Calculated properties

Compound & System & Theory & Remark & Total electron-impact ionization cross section at 70 eV [Å²] & Total electron-impact ionization cross section at 100 eV [Å²] & Total electron-impact ionization cross section at 200 eV [Å²] & Total electron-impact ionization cross section at 500 eV [Å²] & Total electron-impact ionization cross section at 1000 eV [Å²] \\
\hline
gaseous MoOBr & name: bromooxomolybdenum & binary-encounter-Bethe (BEB) theory on Hartree-Fock orbitals with an ωB97M-V threshold & not checked against measurements; Hartree-Fock's electronic state may differ from DFT's & 9.54 & 9.26 & 7.39 & 4.37 & 2.66 \\
gaseous Ni(PF3)2 & name: bis(trifluorophosphine)nickel & binary-encounter-Bethe (BEB) theory on Hartree-Fock orbitals with an ωB97M-V threshold & not checked against measurements; its ionization threshold is unsure; Hartree-Fock's electronic state may differ from DFT's & 12.1 & 13.2 & 12.6 & 8.67 & 5.64 \\
gaseous IrI & name: iridium monoiodide & binary-encounter-Bethe (BEB) theory on Hartree-Fock orbitals with an ωB97M-V threshold & not checked against measurements; Hartree-Fock's electronic state may differ from DFT's & 11.6 & 10.9 & 8.32 & 4.77 & 2.86 \\
gaseous Ca(OH)2 & name: dihydroxocalcium & binary-encounter-Bethe (BEB) theory on Hartree-Fock orbitals with an ωB97M-V threshold & not checked against measurements & 7.27 & 7.15 & 5.82 & 3.50 & 2.14 \\
gaseous SiCl3(NMe2) & name: trichloro(dimethylamino)silane & binary-encounter-Bethe (BEB) theory on Hartree-Fock orbitals with an ωB97M-V threshold & not checked against measurements & 18.7 & 18.2 & 14.3 & 8.29 & 5.00 \\
gaseous ScH2(OH) & name: dihydrido(hydroxo)scandium & binary-encounter-Bethe (BEB) theory on Hartree-Fock orbitals with an ωB97M-V threshold & not checked against measurements; Hartree-Fock's electronic state may differ from DFT's & 6.54 & 6.32 & 5.04 & 3.00 & 1.83 \\
gaseous PFCl & name: chlorofluorophosphorus & binary-encounter-Bethe (BEB) theory on Hartree-Fock orbitals with an ωB97M-V threshold & not checked against measurements & 6.91 & 6.78 & 5.46 & 3.25 & 1.98 \\
gaseous TaCl4(acac) & name: (acetylacetonato)tetrachlorotantalum & binary-encounter-Bethe (BEB) theory on Hartree-Fock orbitals with an ωB97M-V threshold & not checked against measurements; Hartree-Fock's electronic state may differ from DFT's & 28.3 & 27.9 & 22.4 & 13.3 & 8.07 \\
gaseous Hf(NH2)3(NMe2) & name: triamido(dimethylamido)hafnium & binary-encounter-Bethe (BEB) theory on Hartree-Fock orbitals with an ωB97M-V threshold & not checked against measurements; Hartree-Fock's electronic state may differ from DFT's & 19.9 & 19.5 & 15.6 & 9.26 & 5.63 \\
gaseous SiHClBrI & name: bromochloroiodosilane & binary-encounter-Bethe (BEB) theory on Hartree-Fock orbitals with an ωB97M-V threshold & not checked against measurements & 14.7 & 13.8 & 10.3 & 5.72 & 3.39 \\
gaseous AlMe2(acac) & name: (acetylacetonato)dimethylaluminium & binary-encounter-Bethe (BEB) theory on Hartree-Fock orbitals with an ωB97M-V threshold & not checked against measurements & 21.9 & 21.6 & 17.3 & 10.3 & 6.25 \\
gaseous ScCl2(NHMe) & name: dichloro(methylamido)scandium & binary-encounter-Bethe (BEB) theory on Hartree-Fock orbitals with an ωB97M-V threshold & not checked against measurements; Hartree-Fock's electronic state may differ from DFT's & 14.5 & 14.1 & 11.1 & 6.50 & 3.93 \\
gaseous SiH3SiH & name: silylsilylene & binary-encounter-Bethe (BEB) theory on Hartree-Fock orbitals with an ωB97M-V threshold & not checked against measurements & 8.84 & 8.03 & 5.76 & 3.13 & 1.84 \\
gaseous Rh(PF3)4 & name: tetrakis(trifluorophosphine)rhodium & binary-encounter-Bethe (BEB) theory on Hartree-Fock orbitals with an ωB97M-V threshold & not checked against measurements; Hartree-Fock's electronic state may differ from DFT's & 21.8 & 23.5 & 21.6 & 14.3 & 9.11 \\
gaseous MoCl4(OH) & name: tetrachloro(hydroxo)molybdenum & binary-encounter-Bethe (BEB) theory on Hartree-Fock orbitals with an ωB97M-V threshold & not checked against measurements; its ionization threshold is unsure; Hartree-Fock's electronic state may differ from DFT's & 17.4 & 17.0 & 13.5 & 7.97 & 4.83 \\
gaseous PtMe3(OH) & name: hydroxotrimethylplatinum & binary-encounter-Bethe (BEB) theory on Hartree-Fock orbitals with an ωB97M-V threshold & not checked against measurements; Hartree-Fock's electronic state may differ from DFT's & 16.3 & 16.1 & 13.2 & 7.90 & 4.83 \\
gaseous SnH(SiH3) & name: hydrido(silyl)tin & binary-encounter-Bethe (BEB) theory on Hartree-Fock orbitals with an ωB97M-V threshold & not checked against measurements & 9.63 & 8.66 & 6.15 & 3.31 & 1.94 \\
gaseous InOF & name: fluorooxoindium & binary-encounter-Bethe (BEB) theory on Hartree-Fock orbitals with an ωB97M-V threshold & not checked against measurements & 6.58 & 6.78 & 5.99 & 3.89 & 2.47 \\
gaseous Sb(NH2)3 & name: triamidoantimony & binary-encounter-Bethe (BEB) theory on Hartree-Fock orbitals with an ωB97M-V threshold & not checked against measurements & 11.9 & 11.5 & 9.08 & 5.30 & 3.20 \\
gaseous ZnCpMe & name: (cyclopentadienyl)(methyl)zinc & binary-encounter-Bethe (BEB) theory on Hartree-Fock orbitals with an ωB97M-V threshold & not checked against measurements & 16.3 & 16.0 & 13.0 & 7.93 & 4.93 \\
gaseous ZnH(OEt) & name: ethoxohydridozinc & binary-encounter-Bethe (BEB) theory on Hartree-Fock orbitals with an ωB97M-V threshold & not checked against measurements & 9.87 & 9.90 & 8.37 & 5.30 & 3.36 \\
gaseous InCl2(NHtBu) & name: (tert-butylamido)dichloroindium & binary-encounter-Bethe (BEB) theory on Hartree-Fock orbitals with an ωB97M-V threshold & not checked against measurements & 21.8 & 21.4 & 17.2 & 10.3 & 6.26 \\
gaseous Ni(O2CH) & name: (formato)nickel & binary-encounter-Bethe (BEB) theory on Hartree-Fock orbitals with an ωB97M-V threshold & not checked against measurements; Hartree-Fock's electronic state may differ from DFT's & 7.42 & 7.85 & 7.25 & 4.94 & 3.21 \\
gaseous WHF3 & name: trifluorohydridotungsten & binary-encounter-Bethe (BEB) theory on Hartree-Fock orbitals with an ωB97M-V threshold & not checked against measurements; Hartree-Fock's electronic state may differ from DFT's & 7.12 & 7.48 & 6.70 & 4.36 & 2.76 \\